* initially adsorbate-free Mo(110) slab with S added at an areal density of 7.2 nm⁻², recoil ejection of S from the surface, one trajectory with 6.345 eV imparted along the outward normal to S lying 0.01 Å below the uppermost atom and held to the surface by 4 S-Mo bonds, 0.84 nm² surface cell at 0 K: r²SCAN molecular dynamics magnetic moment within the S's atomic spheres (at 8.87 fs) 0.00 μB, magnetic moment within the S's atomic spheres (at 19.83 fs) 0.00 μB, magnetic moment within the S's atomic spheres (at 35.2 fs) 0.70 μB, magnetic moment within the S's atomic spheres (at 53.36 fs) 0.91 μB, magnetic moment within the S's atomic spheres (at 83.08 fs) 1.03 μB
* initially adsorbate-free Cu(111) slab with S added at an areal density of 4.6 nm⁻², recoil ejection of S from the surface, T = 0 K, cell area A = 0.66 nm², E$_{recoil}$ = 4.938 eV, outward and ⊥ surface, outermost S bound to 3 substrate Cu atoms, single trajectory: r²SCAN molecular dynamics magnetic moment within the S's atomic spheres (at 9.9 fs) 0.00 μB, magnetic moment within the S's atomic spheres (at 22.65 fs) 0.00 μB, magnetic moment within the S's atomic spheres (at 41.25 fs) 0.83 μB, magnetic moment within the S's atomic spheres (at 66.42 fs) 0.92 μB, magnetic moment within the S's atomic spheres (at 108.89 fs) 1.04 μB